(Ca, Si) co-doped layered hexagonal AlN with 8.33% Ca and 8.33% Si on the cation sites, layers held flat, in-plane cell vectors of the wurtzite phase's (0001) plane scaled by -2% biaxial strain, one special quasi-random Al40Ca4Si4N48 cell
functional: HSE06 on r2SCAN+rVV10 geometries
remark: this method missed its lab check
calculated band gap (counting any defect levels): 4.28 eV

vdW trilayer of MoSe2 (AbA, bottom), WSe2 (BaB, middle) and MoSe2 (AbA, top), stacking written from the bottom layer up, anion sites capitalized, lattice mismatch fully accommodated by strain
functional: rev-vdW-DF2
remark: not checked against measurements
calculated band gap: 1.02 eV

Lu-doped wurtzite GaN with Lu on 8.33% of cation sites, fully relaxed, one Ga44Lu4N48 SQS, lowest unconstrained polarization switching pathway found for 48 f.u.
functional: HSE06 on r2SCAN+rVV10 geometries
calculated band gap (at the transition state): 3.04 eV

hafnium-alloyed rutile TiO2 containing 5 Hf in place of Ti per 8 formula units, one quasi-random cell, stress-free, space group Imm2
functional: HSE06 on r2SCAN+rVV10 geometries
remark: not checked against measurements
calculated band gap: 4.24 eV

monoclinic (P21/c) HfO2 with Zr on 75% of the cation sites, with the dopants filling adjacent cation planes in turn, normal to the polar phase's c axis, stress-free, Zr24Hf8O64 cell
functional: HSE06 on r2SCAN+rVV10 geometries
calculated band gap (counting any defect levels): 5.30 eV

perovskite BaTiO3, (001) film clamped to the lattice of SrVO3, space group P4mm
functional: PBEsol
remark: not checked against measurements
calculated band gap: 1.92 eV

an antiparallel bilayer of HfSe2 in AbC AcB stacking, under a vertical pressure of 1 GPa, sites lettered from the bottom, anions in capitals
functional: optB86b-vdW
remark: not checked against measurements
calculated band gap: 0.40 eV

P21/c ZrO2 with 6.25% of the cations replaced by Ge, film constrained in plane to the (111) net of the polar phase, biaxially strained by -1%, own lowest-energy orientation, alloy modeled by one Zr30Ge2O64 SQS
functional: PBEsol
remark: not checked against measurements; the monoclinic phase is strongly distorted
calculated band gap (counting any defect levels): 3.80 eV

polar orthorhombic (Pca21) ZrO2 with Sn on 6.25% of the cation sites, stress-free, one quasi-random Zr30Sn2O64 cell, uniform polarization reversal with oxygen crossing the cation planes, through Pbcm
functional: HSE06 on r2SCAN+rVV10 geometries
calculated band gap (at the transition state): 5.37 eV

aluminum-doped HfO2, monoclinic P21/c polymorph, 6.25% cation-site substitution, 1.56% of O sites vacant as compensation, film constrained in plane to the (111) net of the polar phase, biaxially strained by 0%, own lowest-energy orientation, alloy modeled by one Hf30Al2O63 SQS
functional: HSE06 on r2SCAN+rVV10 geometries
remark: not checked against measurements; the monoclinic phase is strongly distorted
calculated band gap (counting any defect levels): 5.83 eV

α-In2Se3 vdW bilayer stacked AbBcA BaCcB with fourfold coordination in the two outer cation planes, biaxially strained by -1%, stacking written from the bottom layer up, anion sites capitalized
functional: HSE06 on r2SCAN+rVV10 geometries
remark: not checked against measurements; a layer's own planes slip at some shifts, so it may keep its form only by symmetry
calculated band gap: 1.40 eV

the 180° domain wall on (21-30) in wurtzite BeO, an IDB* with a kink every 2½ cells, whose step moves those kinks, at -4% biaxial strain across the polar axis
functional: HSE06 on r2SCAN+rVV10 geometries
remark: not checked against measurements; small changes of the gap are unreliable
calculated band gap (of a single domain, on the supercell's k-mesh): 10.14 eV
calculated band gap (with the walls, on the supercell's k-mesh): 10.20 eV
ΔE_VBM relative to a single domain: -0.04 eV
change in conduction band minimum from the single-domain value: 0.02 eV